DFT results

ZrOS [P213]; r²SCAN; enthalpy of formation: -2.80 eV atom⁻¹
Ni₃Si₀.₂₅Fe₀.₇₅ [Pm3̄m], random-alloy phase; r²SCAN; enthalpy of formation: -0.19 eV atom⁻¹
Pb0.733Rh0.267Se [Fm-3m], random alloy; r²SCAN+rVV10 (remark: The cell didn't keep the structure that is given, since its atoms moved up to 1.4 Å from their sites and it was strained by 7%, so its values are those of a distorted form); enthalpy of formation: -0.45 eV atom⁻¹
Cu₂ZnGeS₂Se₂ [I4̄2m], random-alloy phase; r²SCAN; enthalpy of formation: -0.49 eV atom⁻¹
Pt0.25Ni0.75Ge [Pnma], random alloy; r²SCAN; enthalpy of formation: -0.31 eV atom⁻¹
KCl5 [Cm]; r²SCAN+rVV10; enthalpy of formation: -0.89 eV atom⁻¹
hexagonal GdInO₃; r²SCAN; enthalpy of formation: -2.79 eV atom⁻¹
O₅V₂ [C2/m]; r²SCAN+rVV10; enthalpy of formation: -2.49 eV atom⁻¹ [measured: O5V2 (Pmmn): formation enthalpy -373 kcal/mol (298 K)]